NbGe2 (P6422): theory against experiment

Density: calculated: r2SCAN 8.15 g/cm³ | lab: 8.2 g/cm³ (CrSi2 type, x-ray density); 8.295 g/cm³ (CrSi2 type, X-ray density)
Formation energy: calculated: PBEsol -0.448 eV/atom; PET-MAD-S 1.6 (machine-learned potential) -0.33 eV/atom; r2SCAN -0.33 eV/atom | lab: -87.1 kJ/mol, or -0.301 eV/atom (formation enthalpy, hexagonal, 298 K, derived from disproportionation temperature and thermodynamic data)